Computed values

Q: What does DFT-r2SCAN give for a (001)-oriented surface of intermetallic MgAgCu (P4/nmm) (t_film = 10.0 Å)?
A: The work function is 4.05 eV.